When a hafnium-for-indium substitution complexed with a vacant indium site (Hf_In–Va_In) in monoclinic Ga1 In1 O4 Zn1 [#10] (Ga and Zn ordered in rows, charge -1, spin 1/2, on the In site with 6 O at a mean 2.19 Å and the In site with 6 O at a mean 2.19 Å, about C1 symmetry, nucleus: In with 6 O at 2.11 to 2.26 Å, 3.99 Å from the atom with the most spin) is calculated with HSE, the site spin magnetisation (Voronoi-cell integration) is 0.000 electrons.
When P21/c Hf0.5Zr0.5O2 co-doped with 12.5% Gd on the cation sublattice and 6.25% F on the anion sublattice (unstressed, disorder represented by a single Hf14Zr14Gd4O60F4 quasirandom cell) is calculated with r²SCAN (remark: not checked against measurements), the direction-averaged optical permittivity is 4.50.
We ran RPBE on the Pb_Al substitutional defect at the Σ5(210)[001] STGB in fcc Al (GB coverage of one Pb atom per 0.18 nm², uniaxial strain along the GB normal at 0 K with no lateral strain, 32-site bicrystal supercell, shortest dimension 4.0 Å, 15 Å between GBs, zero strain at the solute-free bicrystal length, positive in tension) (remark: not fully relaxed) and found that its normal component of stress at 21% extension is 2.9 GPa and its normal component of stress at 24% extension is 1.7 GPa.
When thermal ALD of CuAl2 on Al-terminated θ-CuAl2(001) from Cu(P(CH3)3)Cp, then AlH3(N(CH3)3) (doses: 10 Pa for 2 s then 100 Pa for 10 s, with 5 s purges) is calculated with a mean-field microkinetic model on r2SCAN+rVV10//rev-vdW-DF2 (worse than guessing on published processes) (remark: this model missed its lab check; the precursor already loosens a ligand as it lands; the model has no sink for the precursor's carbon, so any that stays limits growth; saturation is unsure, as dense layers rebuild the surface; the cycles deposit an excess of the co-reactant's metal, off the film's composition, with solid AlN favoured; the amount may depend on the film's assumed reach; the co-reactant alone keeps depositing its own metal; not yet steady), the net growth per cycle of aluminum at a deposition temperature of 400 °C is 77000 atoms/nm².
When a C atom (bonded to H, 2 C and Ru; one of 4 alike) of intact adsorbed RuCp2 on W(110) (clean surface) (coverage 0.88 × 10¹⁴ cm⁻²) is calculated with r2SCAN on r2SCAN+rVV10 geometries (remark: partly dissociated, with a bond stretched by over 18%), the net Bader charge of the carbon atom in the ground state is -0.12 e, the Bader charge on C in the core-hole state, including the charge of the hole is -1.25 e, the Bader electrons gained by the adsorbate upon core-hole creation (overestimates the charge transfer) is 0.77 and the spread of initial-state C 1s binding-energy shifts over like sites (maximum minus minimum) is 0.17 eV.
When the reaction CH3N* → CH2N* + H* on Sc/Si-terminated ScSi(010) (axes c < a < b) is calculated with RPBE//rev-vdW-DF2, the E_a from the adsorbed reactant is 0.65 eV.
We ran r2SCAN on HSE06 geometries on a fluorine-for-oxygen substitution complexed with a niobium-for-hafnium substitution (F_O–Nb_Hf) in baddeleyite-type HfO2 (charge +1, spin 1/2, on the O site with 3 Hf at a mean 2.08 Å, about C1 symmetry, nucleus: F with 2 Hf at 2.13 to 2.25 Å and 1 Nb at 2.22 Å, part of the defect, 2.22 Å from the atom with the most spin) (remark: in a test radical the isotropic part was over 25% off the all-electron value) and found that its ¹⁹F isotropic hyperfine interaction A_iso is 26.2 MHz and its anisotropic hf coupling A_aniso of ¹⁹F (A∥ = A_iso + 2A_aniso) is 23.2 MHz.
We ran r2SCAN with semicore states on an O atom (bonded to 3 Ga at 1.82 to 1.97 Å) in amorphous In-Ga-Zn oxide (In:Ga:Zn = 1:4:1) (defect-free, quenched sample 5) (remark: such values missed their lab check; a learned potential made the glass) and found that its C_Q (e²qQ/h) of ¹⁷O is 5.72 MHz.
When gaseous IrCl3(OH) (name: trichloro(hydroxo)iridium) is calculated with G0W0@ωB97X-D3(BJ)//ωB97X-D3(BJ) (remark: not checked against measurements), the electron binding energy of occupied level 19, numbered downward from the highest with degenerate levels taken together is 14.6 eV, the electron binding energy of occupied level 20, numbered downward from the highest with degenerate levels taken together is 15.0 eV, the electron binding energy of occupied level 21, numbered downward from the highest with degenerate levels taken together is 15.1 eV, the electron binding energy of occupied level 22, numbered downward from the highest with degenerate levels taken together is 15.5 eV, the electron binding energy of occupied level 23, numbered downward from the highest with degenerate levels taken together is 16.0 eV and the electron binding energy of occupied level 24, numbered downward from the highest with degenerate levels taken together is 16.2 eV.
When F-adsorbed Cu(100) (θ = 15.8 F/nm², initially adsorbate-free surface) (1.01 nm^2 surface supercell) is calculated with r2SCAN+rVV10 (remark: a rebuilt layer, which a real surface needn't reach), the average Bader atomic charge before the modification, for lifted surface Cu bonded to 4 of the added F is -0.02 e, the post-modification mean Bader charge, lifted surface Cu bonded to 4 added F is 1.36 e, the average length of the intact Cu–Cu back bonds before surface modification, for a lifted surface Cu that binds 4 added F is 2.518 Å and the mean interatomic distance r(Cu–Cu) in the intact back bonds once the surface is modified, for a lifted surface Cu with 4 added F attached is 3.040 Å.
When O-substituted 2H-WSe2 (P63/mmc, 6.25% of the Se sublattice, 2.0×10²¹ dopants/cm³) (bulk layered material, ordered neutral dopants, lattice constants fixed at pristine r2SCAN+rVV10 values, SOC neglected) is calculated with TASK on r2SCAN+rVV10 geometries (remark: not checked against measurements), the energy of the conduction-band valley on the K→H line at 0.25 of its length relative to the CB minimum, undoped host is 0.097 eV, the doping-induced change in the separation from the CB minimum of the conduction valley at 0.25 of the way from K to H is -0.262 eV, the K valley depth below the valence band maximum (undoped host) is 0.222 eV and the change on doping of the energy by which the K valence valley sits below E_V is 0.235 eV.
When CH2OH on (211)-oriented rhodium with a preadsorbed MeCp density of 1.7 × 10¹⁴ cm⁻² (cell cross-section 1.78 nm^2) is calculated with RPBE//rev-vdW-DF2 (remark: the same calculation in rev-vdW-DF2 missed its lab check on clean surfaces; the layer has a lower arrangement that the search missed), the formation energy (gas-phase references: CH4, H2O, H2) is 1.57 eV.
We ran transition-state theory on rev-vdW-DF2//r2SCAN+rVV10 on the reaction W(CO)6 → W(CO)5* + CO* (dissociative adsorption) on bare Au(111) (1.16 nm² cell) (remark: r2SCAN+rVV10 missed its lab check on barriers; a barrierless path may exist) and found that its log10 of the gas-surface reaction rate in s⁻¹ per free site at a reactant gas pressure of 1 Torr and 100 °C is -7.3, its log10 of the gas-surface reaction rate in s⁻¹ per free site at a reactant gas pressure of 1 Torr and 200 °C is -5.7, its log10 of the gas-surface reaction rate in s⁻¹ per free site at a reactant gas pressure of 1 Torr and 300 °C is -4.6, its log10 of the gas-surface reaction rate in s⁻¹ per free site at a reactant gas pressure of 1 Torr and 400 °C is -3.9, its log10 k_ads→TS (k in s⁻¹) at 100 °C is 1.1 and its log10 k_ads→TS (k in s⁻¹) at 200 °C is 3.4.
When the second transition state in the aqueous cleavage of the Si-Si bond of Si(OH)3-SiH2CH3 (a cluster model of carbon-doped silicon) by HF2⁻ (3 further explicit waters, etchant at 1 mol/L, associative path; at this point: Si-Si breaks and H transfer) is calculated with B3LYP-D4/C-PCM, the length of the Si–Si bond to the leaving group is 3.367 Å and the modulus of the imaginary frequency ω_i is 108 cm^-1.
We ran rev-vdW-DF2 on an ordered monolayer of the sulfonic acid C12H26O3S (R-SO3H → RSO3* + ½ H2, R = dodecyl) on unmodified tantalum (110) (surface density 3.72 molecules per nm², 2 in each cell) (remark: not checked against measurements) and found that its grafting energy per molecule from the vapour onto the ungrafted surface (favourable when negative) is -3.45 eV, its monolayer formation energy per unit area from the uncoated surface and the gas (negative if favourable) is -12.9 eV/nm² and its bare-surface work function Φ_0 is 5.06 eV.
When a freestanding (011)-oriented Hf0.5Zr0.5O2 thin film 8 cation layers thick, cut from the ferroelectric orthorhombic Pca2_1 phase (polar along c, Hf and Zr alternating plane by plane, strained biaxially to +1.5%, 1 OH⁻ at the positive end and 1 H⁺ at the negative end of the polarization, per 39 Å² cell) is calculated with LDA on r2SCAN+rVV10 geometries (remark: not checked against measurements; the bare film is only metastable), the E_ads per charge pair put on the faces of the bare film by taking up H2O (negative if favourable) is -3.426 eV.
When O loss from WOF4* to form WF4* and O* on the Si-terminated (112) facet of tetragonal-phase WSi2 already carrying 14.5 Si adatoms per nm² (cell cross-section 1.24 nm^2) is calculated with r2SCAN+rVV10//rev-vdW-DF2 (remark: the same calculation in rev-vdW-DF2 missed its lab check on clean surfaces' barriers; the search may have missed a lower arrangement of the layer; only an estimate, as no saddle converged; the clean surface's value is doubtful), the change in apparent activation energy relative to the clean surface, both measured from the gas phase is -1.17 eV.
When a silver-for-aluminum substitution (Ag_Al) in wurtzite AlN [#186] (RTA at 300 K, q = +1, S = 3/2, n_def = 1×10²⁰ cm⁻³, without phonon–carrier scattering) is calculated with HSE06 (partly with r2SCAN force constants) + T-matrix and Boltzmann transport (remark: the same calculation in r2SCAN missed its lab check on dopants that give free carriers; the defect's scattering is probably a little low; leaves out scattering by the defect's spin or reorientation; from a small supercell, whose images affect the defect strongly), the phonon frequency f_50 at 50% of the accumulated κ_ph is 5.6 THz and the MFP below which phonons contribute 50% of the lattice thermal conductivity is 65 nm.
We ran r2SCAN with semicore states on an O atom (bonded to 3 Ga at 1.86 to 1.91 Å) (the higher in coupling of 2 such) in amorphous ternary oxide containing indium and gallium in a mole ratio of 1 to 5 (melt-quench model no. 8, without defects) (remark: such values missed their lab check; a learned potential made the glass) and found that its C_Q (e²qQ/h) of ¹⁷O is 6.44 MHz.
We ran rev-vdW-DF2 on atomic Cl on Ni2Si(100) (δ phase, axes b < a < c, Ni-terminated) precovered with 9.6 O per square nanometre (cell cross-section 1.05 nm^2) (remark: this method missed its lab check on clean surfaces; the surface itself rearranges; the layer rearranges into a lower form than its reference; may include a further rebuilding of the surface) and found that its E_ads (negative if bound) is -3.45 eV and its adsorption energy relative to that on the clean surface (positive = destabilized) is 0.11 eV.
When the reaction Al(dmap)I* → Al(dmap)* + I* on Al-terminated Ni2Al3(10-11) (dmap: 1-dimethylamino-2-propoxide) is calculated with harmonic transition-state theory on optB88-vdW//rev-vdW-DF2 (remark: the same calculation in rev-vdW-DF2 missed its lab check on barriers), the base-10 logarithm of the forward reaction rate constant in s⁻¹ at 200 °C is 9.8, the base-10 logarithm of the forward reaction rate constant in s⁻¹ at 300 °C is 10.3, the base-10 logarithm of the forward reaction rate constant in s⁻¹ at 400 °C is 10.7 and the log₁₀(k_−1/s⁻¹), reverse step, per site with θ = 1 for each reacting adsorbate, T = 300 °C is 9.6.
When the reaction Ge-H* + ZrCl4 → Ge-ZrCl3* + HCl (ligand exchange on a hydrogen-ended surface) on Ge(100)-(2×1), with one H on each dimer atom (1.28 nm² cell) is calculated with HSE06-D3(BJ)//r2SCAN+rVV10 (remark: not checked against measurements), the pre-reaction adsorption energy, negative when bound is -0.81 eV, the energy of the separated products relative to the separated reactants is 0.80 eV, the energy change from separated reactants to products still adsorbed on the surface is 0.37 eV and the desorption energy of the gaseous product is 0.43 eV.
We ran r2SCAN+rVV10 on a loss peak (mostly the O-H stretch of OH bonded to Si) in the infrared difference spectrum (after less before, reacting groups only, field normal to the surface, 20 cm-1 line width) of the step O-H* + SiMe3(NMe2) → O-SiMe3* + HNMe2 on Si(100)-(2×1) surface made up of H–Si–Si–OH dimers with all OH groups on one side of the row (supercell cross-section 1.2 nm²) (remark: not checked against measurements; the product may have lower forms) and found that its per-cell reduction in infrared intensity I_IR, from peak height as a single-line equivalent is 20 km/mol.
We ran rev-vdW-DF2//r2SCAN+rVV10 on the reaction SiH2Cl* → SiH2* + Cl* (decomposition of an adsorbed fragment; the group's Cl moves to a surface Si atom that is three or more bonds from its site, and its Si atom bonds to a surface Si atom that is two bonds from its site) at the two atoms of one dimer (Si-SiH2Cl and Si-Cl) on otherwise clean Si(001)-2×1, with one Ge atom in the nearest like top site that isn't bonded to the site (2.36 nm² cell) (remark: r2SCAN+rVV10 missed its lab check on barriers; a state with two lone dangling bonds may have a lower, spin-polarized form; the reference surface relaxed to a lower form) and found that its barrier height is 0.49 eV and its activation energy of the reverse reaction is 0.78 eV.